Computed values

Calculations on a surface Zr atom (bonded to 6 O, and to O of the adsorbate; 0.8 Å below the adsorbate-free surface's top heavy atom) beside adsorbed atomic O on clean (-111) face of ZrO2 in the monoclinic phase (adsorption density 0.75 nm⁻²) with HSE06 ΔSCF on r2SCAN+rVV10 geometries (remark: its lab check passed, but had no case like this; its calibration, in a metal, may not carry over; less sure for a transition metal in a compound) yield a binding energy E_b of the zirconium 3d5/2 level with respect to the vacuum level of the surface without adsorbates (calibrated to one measured line) of 186.66 eV. Calculations on a Zr atom (in C6H17N3Zr; bonded to 3 N, and to 2 O of the surface) of the adsorbed product of the step O-Zr(NMe2)3* + H → O-Zr(NMe2)2(NMeCH2)* + H2 (earlier: Zr(NMe2)4 binds at O-H and loses NMe2 as HNMe2) on α-cristobalite SiO2(101) with 4.9 single silanols per nm² (coverage 0.61 per nm²) with r2SCAN ΔSCF on r2SCAN+rVV10 geometries (remark: its lab check passed, but had no case like this; its calibration, in a metal, may not carry over; the product may have lower forms; less sure for a transition metal in a compound) yield a binding energy E_b of the zirconium 3d5/2 level with respect to the vacuum level of the surface without adsorbates (calibrated to one measured line) of 185.69 eV.